Task: estimate the r²SCAN on HSE06 geometries result for Ga on Si's site next to interstitial H in 4H-SiC [P63mc] (4H polytype, charge -1, spin 1/2, on the quasi-cubic site of Si, about Cs symmetry, nucleus: Si with 4 C at 1.87 to 1.91 Å and 1 H at 1.95 Å, 1.95 Å from the atom with the most spin, mean of 2 alike) (remark: this charge is never the stable one; the isotropic part lacks core polarization).
Answer: isotropic hyperfine interaction with the ²⁹Si nucleus -30.6 MHz and silicon-29 dipolar hyperfine coupling constant (A∥ − A_iso)/2 0.94 MHz

Q: What does r²SCAN on HSE06 geometries give for Y on Ti's site in rutile TiO2 [P42/mnm] (charge 0, spin 1/2, about C1 symmetry, nucleus: O with 3 Ti at 1.95 to 1.99 Å, 2.73 Å from the atom with the most spin)?
A: The integrated spin magnetization in the atom's Voronoi volume is 0.035 electrons.

Task: estimate the r²SCAN+rVV10 result for the band of the Mo-C stretch of C bonded to Mo and O (mixed with the skeletal bend at C bonded to Mo and O; the lower in wavenumber of 2 such; one mode per cell) at the reacting site after the step Mo(CO)6 → Mo(CO)5* + CO on hydroxylated m-HfO2(-111) with 2.3 terminal and 2.3 bridging OH groups per nm² (A_cell = 1.3 nm²) (remark: such values missed their lab check in r2SCAN+rVV10; the product may have lower forms).
Answer: harmonic frequency 378 1/cm and harmonic frequency of the deuterated isotopologue (D replacing H) 376 1/cm

Q: What does HSE06 give for the Fe_Ga–S_N center in wurtzite GaN [P63mc, hexagonal] (charge +1, spin 5/2, about C3v symmetry, nucleus: N with 4 Ga at 1.96 to 1.98 Å, 2.79 Å from the atom with the most spin)?
A: The integrated p spin density inside the atomic PAW sphere is 0.018 electrons.

Q: What does r2SCAN give for CuI [F-43m, cubic] (fully relaxed (111)[-1-12] shear deformation) (remark: this method missed its lab check)?
A: The theoretical strength in shear τth (first local maximum of the Cauchy stress) is 4.15 GPa and the τ_ideal/G is 0.361.

Q: What does PBEsol give for an isolated Mg adatom at the B-type step (triangular microfacet) on Al(111) (remark: the same calculation in r2SCAN+rVV10 missed its lab check on barriers)?
A: The hop barrier on the terrace at the top of the step is 0.052 eV, the energy barrier for hops parallel to the step, at its lower edge is 0.254 eV, the interlayer hopping barrier Ea, upper step edge → lower terrace is 0.166 eV, the step-edge (Ehrlich–Schwoebel) barrier for interlayer hopping, descent saddle minus terrace saddle is 0.187 eV, the downhill exchange barrier at the step, from the upper edge is 0.037 eV and the saddle-point energy for step descent by exchange relative to the terrace-diffusion saddle point is 0.058 eV.

Task: estimate the harmonic transition-state theory on rev-vdW-DF2 result for scission of Al(C2H5)(CH3O)* into Al(CH3O)* and C2H5* on Al-terminated ZrAl3 (110) in the D0₂₃ (ZrAl3-type) structure (remark: this method missed its lab check on barriers).
Answer: log10 of the forward rate coefficient in s⁻¹ at 200 °C 3.2, log10 of the forward rate coefficient in s⁻¹ at 300 °C 4.7, log10 of the forward rate coefficient in s⁻¹ at 400 °C 5.8 and base-10 logarithm of the per-site reverse rate constant in s⁻¹ at 300 °C and unit coverages 11.0

Q: What does RPBE give for a gallium dangling bond back-bonded to three nitrogen atoms near the interface of SiO2 on polar GaN faces (0.7 Å into the GaN from interface 1, the Ga face, (0001), of GaN against SiO2, total charge 0, reaction: among the atoms of Ga-H + NH3, a step that breaks Ga-H and N-H and forms Ga-N and H-H) (remark: one path at one site in one model; not checked against measurements)?
A: The reactant-state energy measured from the neutral passivated site and a gas-phase NH3 molecule at infinite separation is -0.72 eV and the final-state energy relative to the isolated neutral passivated site and gas-phase NH3 is 0.46 eV.

Task: estimate the HSE06 on r²SCAN geometries result for an In atom (bonded to 6 O at 2.05 to 2.32 Å) in In-Ga-Zn oxide (amorphous, 1:3:2 metal atomic ratio) (pristine structure from quench run 6) (remark: such values missed their lab check, which had only other elements; a learned potential made the glass).
Answer: ¹¹⁵In NQCC (C_Q) 221 MHz

Task: estimate the transition-state theory on r²SCAN+rVV10 result for a single Hf adatom at a type-A step edge (square microfacet) of Cu(111) (remark: this method missed its lab check on barriers; the adatom is metastable, as it's lower once it enters or rearranges the surface).
Answer: hopping rate per path for step descent at 25 °C 5.4e-06 s⁻¹, hopping rate per path for step descent at 100 °C 0.018 s⁻¹, hopping rate per path for step descent at 250 °C 190 s⁻¹ and hopping rate per path for step descent at 400 °C 32000 s⁻¹

Q: What does r²SCAN+rVV10 give for anti-aligned bilayer MgI2 under interlayer sliding (initial stacking AbC AcB, final stacking AbC BaC) (stacking order: bottom → top, anions: uppercase) (remark: not checked against measurements)?
A: The 2D stiffness coefficient C11 of a single layer is 34.4 N/m and the 2D stiffness coefficient C12 of a single layer is 9.2 N/m.

Q: What does r2SCAN give for Cl diffusion along the Σ3 (111)[1-10] symmetric tilt grain boundary in fcc Ir (remark: this method missed its lab check)?
A: The segregation energy referenced to the solute's lowest-energy site in bulk Ir (negative values favor segregation) is -0.63 eV.

Task: estimate the r²SCAN on HSE06 geometries result for Ir on Al's site in alpha-Al2O3 [R-3c] (charge +2, spin 1, about C1 symmetry, nucleus: O with 3 Al at 1.91 to 2.12 Å and 1 Ir at 1.96 Å, 1.96 Å from the atom with the most spin) (remark: in a test radical the isotropic part was over 25% off the all-electron value).
Answer: isotropic ¹⁷O hyperfine constant A_iso -6.00 MHz and ¹⁷O anisotropic HFCC A_aniso (A∥ = A_iso + 2A_aniso) -6.44 MHz

Q: What does r²SCAN ΔSCF on HSE06 geometries give for a Hf atom (bonded to 6 O at 2.04 to 2.20 Å; 2.4 Å from the defect's centre; 1.3 Å into the amorphous HfO2 from the interface) at an O vacancy (charge 0; 0.7 Å into the amorphous In3GaZn2O8 from the interface) in a stack of amorphous HfO2 on amorphous In3GaZn2O8 (remark: atoms' shifts narrowly missed their lab check; one small model of the interface; the frozen core made Hf's shifts 21% too large in test molecules)?
A: The Hf 4f chemical shift relative to the same atom in the absence of the defect is -0.08 eV.

Task: estimate the rev-vdW-DF2 result for the band of the bend of CH bonded to two C and Hf (mixed with the C-C stretch of CH bonded to two C and Hf; the 2nd highest in wavenumber of 4 such; 6 modes per cell) at the reacting site after the step O-H* + Hf(MeCp)2Me(OMe) → O-Hf(MeCp)2Me* + MeOH on α-cristobalite SiO2(101) with 4.9 single silanols per nm² (1.6 nm² cell) (remark: such values missed their lab check in r2SCAN+rVV10; the product may have lower forms).
Answer: intensity-weighted band center in the harmonic approximation 1042 1/cm

Task: estimate the ωB97M-V/SMD//B3LYP-D4 result for the reaction of the OH⁻ anion with AlCl2(H2O)–SbH2 (model compound for AlSb) that cleaves the Al–Sb linkage in water (with 3 extra water molecules treated explicitly, 1 mol L⁻¹ etchant, via hydrolysis) (remark: this method missed its lab check; the metal has fewer neighbors than in many solids, so may react far more easily than its film; the metal may hold too few waters; ωB97M-V's barriers on metals are below measured ones).
Answer: ΔG‡(25 °C, largest rise from reactants or any earlier minimum) 21.3 kJ mol⁻¹ and decadic logarithm of the Eyring–Polanyi rate per bond in s⁻¹ at 25 °C with etchant at 1 mol dm⁻³ 9.1

Q: What does r²SCAN+rVV10 give for the band of the O-H stretch of weakly hydrogen-bonded OH bonded to two Zr (one mode per cell) at the reacting site after the step O-H* + HfCl4 → O-HfCl3* + HCl on hydroxylated monoclinic ZrO2(-111), with 4.5 bridging OH per nm² (1.3 nm² cell) (remark: not checked against measurements; the product may have lower forms)?
A: The infrared band strength per cell for out-of-plane polarisation is 13 km/mol.

Q: What does RPBE//r²SCAN+rVV10 give for the etch step (*Ge)GeH3 → *GeH + GeH2(g) (GeH2 leaving; once the site has reacted with 2 H2) on Ge(110) surface with each topmost Ge atom bonded to one H atom (1.36 nm² slab model) (remark: r2SCAN+rVV10 missed its lab check on desorption; may include the relief of strain in an etched pit)?
A: The ΔEr (final state: separated products) is 0.58 eV.

Q: What does r²SCAN-D4/SMD//B3LYP-D4 give for the aqueous-phase hydrolysis of the Si-O linkage by water in the Si(OH)3-OSi(OSiH3)3 cluster representing SiO2 (+3 explicit H2O, pure H2O, associative) (remark: this method missed its lab check; in ωB97M-V/SMD it lies below a neighboring minimum, so is no barrier from that side)?
A: The Gibbs free energy of the first transition state (Si-O bond formation) relative to the separated reactants at 25 °C is 47.0 kJ mol⁻¹, the free energy of the hydrogen-transfer transition state TS2 with respect to the isolated reactants at 25 °C is 65.4 kJ mol⁻¹ and the G_rel of the 4th TS (Si–O bond-breaking step, 25 °C, separated reactants as reference) is 71.6 kJ mol⁻¹.

Q: What does HSE06 give for chlorine interstitial (Cl_i) in amorphous In-Zn oxide with In:Zn = 1:5 (mean over sites, Fermi level at the conduction band minimum, against ½Cl2) (remark: a learned potential made the glass; not checked against measurements)?
A: The formation energy in charge state -1 is -0.64 eV.

Task: estimate the ωB97M-V/SMD//B3LYP-D4 with no outer waters and a literature proton hydration energy result for the aqueous acid–base equilibrium [Ti(C6H4O2)2(H2O)2] ⇌ H⁺ + [Ti(C6H4O2)2(OH)(H2O)]⁻ (ligand, in any protonation state: catecholate) (remark: this method missed its lab check; the method's mean absolute error on like measurements is 4.1 log units).
Answer: dissociation constant (pKa, 25 °C) -0.5 and ΔG°_rxn(25 °C) -2.9 kJ mol⁻¹

Q: What does r²SCAN+rVV10 give for the ligand transfer F* + BCl3 → Cl* + BFCl2, which hands Cl to a top Al atom (originally bonded to 5 F) on α-AlF3, (11-20) surface (A = 1.39 nm² per surface cell)?
A: The transition-state Bader charge of the reacting Al atom is 2.62 e, the transition-state Bader charge of the reacting F atom is -0.88 e, the transition-state Bader charge of the reacting B atom is 2.23 e and the transition-state Bader charge of the reacting Cl atom is -0.72 e.

Q: What does PBEsol on rescaled r²SCAN geometries give for cleavage fracture on (10-10) planes in Ti2AlN [P63/mmc, hexagonal] (MAX-phase structure, a corrugated cut whose sides interlock by 0.86 Å, with Al outermost on both sides) (remark: not checked against measurements)?
A: The Griffith work of fracture after relaxation in a 1×1 in-plane cell (both fracture surfaces together) is 3.99 J/m^2.

Q: What does LDA give for (Zn, Ge) co-doped layered hexagonal GaN with 8.33% Zn and 8.33% Ge on the cation sites, layers held flat (fully relaxed, single Ga40Zn4Ge4N48 SQS) (remark: not checked against measurements)?
A: The energy relative to the wurtzite phase is 448.1 meV per formula unit.

Q: What does r²SCAN+rVV10 give for the reaction Si-CH3 + CH3OH → Si-OCH3 + CH4 of one molecule with one Si-CH3 bond in porous OSG (SiCOH) network of composition Si27C18O45H54 with three Si atoms for every two methyl groups (at one 1.85 Å bond picked for a low product, with the attacked Si bonded to 3 O and 1 C, and the leaving C to 3 H and 1 Si at angles of 111°, 111° and 112° to the bond, before the molecule comes) (remark: the glass is a bond-switching model)?
A: The net atomic charge on the attacked Si (Bader) is 3.15 e and the atoms-in-molecules (AIM) net charge of the leaving carbon is -0.73 e.

Task: estimate the transition-state theory with Eckart tunneling on CCSD(T)//ωB97X-D3(BJ) result for SiHCl3 + HBr → SiHBrCl2 + HCl (gas-phase protonolysis) (remark: the same calculation in ωB97M-V missed its lab check on rates; its basis overbinds saddles with such heavy atoms, so the barrier is probably too low).
Answer: log₁₀[k∞(100 °C)/(cm³ molec⁻¹ s⁻¹)] -36.2, log₁₀[k∞(200 °C)/(cm³ molec⁻¹ s⁻¹)] -31.3, log₁₀[k∞(300 °C)/(cm³ molec⁻¹ s⁻¹)] -28.0 and log₁₀[k∞(400 °C)/(cm³ molec⁻¹ s⁻¹)] -25.7

Q: What does ωB97X-D3(BJ) give for the reactant complex of the gas-phase ligand exchange W(CH3)3F3 + Al(CH3)3 → W(CH3)4F2 + Al(CH3)2F (singlet)?
A: The W–F distance (bond broken in the reaction) is 2.00 Å, the Mayer bond order of the W–F bond broken in the reaction is 0.57, the Al–C distance (bond broken in the reaction) is 1.99 Å, the Mayer bond order of the Al–C bond broken in the reaction is 0.96, the d(W–C) for the bond formed by the reaction is 3.61 Å and the W-C MBO (bond formed on reaction) is 0.10.

Task: estimate the RPBE on rescaled r²SCAN geometries result for a free-standing 3.06 nm thick (100) film of RuSi [Pm-3m] (21 atomic layers, both faces Si-terminated).
Answer: DOS at EF 0.289 states/(eV atom)

Q: What does rev-vdW-DF2 give for the N in-diffusion saddle point for the Si termination of NiSi2(111) (N adlayer at 5.9 atoms nm⁻², 3 per cell, its weakest-bound atom between the most stable site no deeper than 2.58 Å and the most stable site 2.58–5.16 Å deep, other adatoms left on the surface) (remark: the layer reconstructs the surface, and other reconstructions may be lower; a whole plane shifted sideways, so it may depend on the slab's size)?
A: The frequency ν of the softer of the two N vibrations perpendicular to the diffusion path, host held fixed is 384 1/cm and the larger of the two nitrogen normal-mode frequencies transverse to the reaction path with the host immobilized is 790 1/cm.

Task: estimate the LAK on r²SCAN geometries result for a Ga atom (bonded to 3 O and 1 H; to 4 O without the defect; 1.63 Å from the defect) at an O vacancy holding one H (charge +1; as H on metal; the missing O was bonded to 1 In and 2 Ga; nearest metals Ga at 1.6 Å, Ga at 2.0 Å, In at 2.5 Å, Ga at 3.3 Å and Ga at 3.6 Å) in amorphous In-Ga oxide (In:Ga = 1:5) (remark: such values missed their lab check; a learned potential made the glass).
Answer: ⁷¹Ga quadrupole coupling constant (C_Q) 31.8 MHz

Q: What does rev-vdW-DF2 give for Pt substituting for one N atom 2.4 Å below the N-terminated (10-11) surface of TaN in the ε phase (remark: this method missed its lab check on pure metals; metastable, as a structure with a displaced host atom lies over 1 eV lower)?
A: The Pt-for-N substitution energy vs. solid Pt (Pt source) and NH3(g) less 3/2 H2 (N sink) is 6.52 eV and the segregation energy relative to the equivalent site 4.8 Å below the surface (negative if this site is favored) is -0.38 eV.

Q: What does r2SCAN give for C_i in beta-Si3N4 [P63/m, hexagonal] (charge state -2)?
A: The on-site force constant of C along the softest direction is 20.1 eV/Å², the intermediate principal on-site spring constant k_mid of carbon is 35.0 eV/Å² and the on-site force constant of C along the stiffest direction is 38.9 eV/Å².